Simulation summary

formula & symmetry & case & theory & remark & result \\
\hline
TlMnO$_3$ & R3c, No. 161 & - & PBE & - & D(E) averaged from about 0.4 eV below to about 0.4 eV above E$_F$ 0.331 states/eV per atom; spin polarisation near the Fermi level 1.98 %; largest local magnetic moment (spin contribution) 3.300 μB \\
TaW2Mo & C2/m & C2/m order with 67% unlike pairs & r2SCAN & doubtful & D(E) averaged from about 0.4 eV below to about 0.4 eV above E$_F$ 0.408 states/eV per atom \\
MnFeNi$_2$ & Pmmm, No. 47 & biaxially strained by -2% in the (001) plane & AM05 & - & D(E) averaged from about 0.4 eV below to about 0.4 eV above E$_F$ 0.986 states/eV per atom; largest local magnetic moment (spin contribution) 2.757 μB \\
Ti$_3$Mo$_3$C$_4$Si$_2$ & P3m1, No. 156 & at the lattice parameters of Ti$_3$Ta$_3$C$_4$Si$_2$ & r2SCAN & - & D(E) averaged from about 0.4 eV below to about 0.4 eV above E$_F$ 0.499 states/eV per atom \\
PtCo$_7$Ge$_7$Si & Cm, No. 8 & biaxially strained by -3% in the (010) plane & RPBE & doubtful & D(E) averaged from about 0.4 eV below to about 0.4 eV above E$_F$ 0.619 states/eV per atom \\
PbRu3O8 & C2/m & -1% uniaxial strain along [001] & PBEsol & - & D(E) averaged from about 0.4 eV below to about 0.4 eV above E$_F$ 0.593 states/eV per atom; strain-induced change in total energy 0.362 meV atom⁻¹; uniaxial stress (tension positive) -0.954 GPa \\
PtNiGe$_2$ & P2$_1$/c, No. 14 & -2.4% strain applied along the [001] axis & PBEsol & - & D(E) averaged from about 0.4 eV below to about 0.4 eV above E$_F$ 0.313 states/eV per atom; strain-induced change in total energy 4.348 meV atom⁻¹; uniaxial stress (tension positive) -3.896 GPa \\
NbTiV$_2$O$_8$ & Pm, No. 6 & - & RPBE & - & D(E) averaged from about 0.4 eV below to about 0.4 eV above E$_F$ 0.354 states/eV per atom; spin polarisation near the Fermi level 93.68 %; largest local magnetic moment (spin contribution) 1.416 μB \\
SnFeGe & Ima2, No. 46 & non-spin-polarized & PBE & doubtful & D(E) averaged from about 0.4 eV below to about 0.4 eV above E$_F$ 1.023 states/eV per atom \\
NbBi2O6 & Pbca & at 10 GPa & r2SCAN+D3(BJ)-ATM+SOC & - & D(E) averaged from about 0.4 eV below to about 0.4 eV above E$_F$ 0.365 states/eV per atom \\
TaNb$_2$N$_3$ & C2/m, No. 12 & - & PBEsol & - & D(E) averaged from about 0.4 eV below to about 0.4 eV above E$_F$ 0.412 states/eV per atom \\
TaSi$_5$C$_6$ & P3m1, No. 156 & - & optB86b-vdW & - & D(E) averaged from about 0.4 eV below to about 0.4 eV above E$_F$ 0.180 states/eV per atom \\
GaNbC$_2$ & P3m1, No. 156 & - & rSCAN & - & D(E) averaged from about 0.4 eV below to about 0.4 eV above E$_F$ 0.276 states/eV per atom \\
WTa$_3$STe$_7$ & Pm, No. 6 & - & rev-vdW-DF2 & - & D(E) averaged from about 0.4 eV below to about 0.4 eV above E$_F$ 0.520 states/eV per atom \\
HfTiGe$_2$ & Pmmn, No. 59 & - & LAK & - & D(E) averaged from about 0.4 eV below to about 0.4 eV above E$_F$ 0.428 states/eV per atom \\
WGe$_2$SiO$_8$ & Cmm2, No. 35 & - & revPBE & - & D(E) averaged from about 0.4 eV below to about 0.4 eV above E$_F$ 0.240 states/eV per atom \\